Calculated properties

Compound	Symmetry	Method	Volume [Å³/atom]
In3PdK3O8	R-3m	DFT-r2SCAN	14.9
AmMn2BaO5	P4/mmm	r2SCAN+U	13.4
Co4La2Sr2Ba4O15	Cc	r2SCAN+U	15.3
Cs2PdAs	Cmcm	r2SCAN+rVV10	33.3
AlIr2NbSr	I-4m2	DFT-r2SCAN	20.1
CuRhLa2As2O2	P-4m2	DFT-r2SCAN	18.2
Hf2Sc3Si4	P41212	DFT-r2SCAN	18.4
MgZrCoNi	F-43m	DFT-r2SCAN	15.1
CuCeOTe	P21/m	DFT-r2SCAN	20.0
WMnYNaO6	P21	r2SCAN+U	11.9
MoFeGaC	P-3m1	DFT-r2SCAN	12.0
SnAu3Ca	P4/nmm	DFT-r2SCAN	22.8
AuFr3Cl2	Immm	r2SCAN+rVV10	45.0
VNaRb2I6	C2/m	r2SCAN+U+rVV10	39.5
CuSrSb	P63/mmc	r2SCAN+rVV10	25.7
Zn2Au2Y2LaSi4	Immm	DFT-r2SCAN	19.7
Rh5MoNb4	Pmmm	DFT-r2SCAN	15.4
GaZn2AgBa	Imm2	DFT-r2SCAN	22.6
Zn7Zr	P4/mmm	DFT-r2SCAN	15.2
HfZr3N	Pmn21	DFT-r2SCAN	19.2
Co2CaSiAs	I4mm	DFT-r2SCAN	15.4
PdRh2Mg3	Cmmm	DFT-r2SCAN	15.0
Au3Sr2	Immm	DFT-r2SCAN	26.1
SrHAsO4	P2/c	DFT-r2SCAN	12.5